DFT results

free-standing α-Al₂O₃(101̄0) slab (corundum, R3̄c) with 8 cation layers, indexed on a 4.8 × 4.8 × 13.0 Å cell, 2×1 cell, bare, doped with 2 Mg for Al and 1 O vacancy per 123 Å² cell, dopants in the outermost cation layer by r2SCAN+rVV10 (remark: this method missed its lab check) → segregation energy from the film's middle (negative if favorable) -0.697 eV per Mg
M-phase (P21/c) HfO₂ (1̄11) film with 6 layers of metal ions and vacuum on both sides, Mg-doped in the top cation layer, 1 Mg on Hf sites and 1 oxygen vacancy per 44 Å², unpassivated by PBEsol on r2SCAN+rVV10 geometries (remark: the same calculation in r2SCAN+rVV10 missed its lab check) → segregation energy from the film's middle (negative if favorable) -1.708 eV per Mg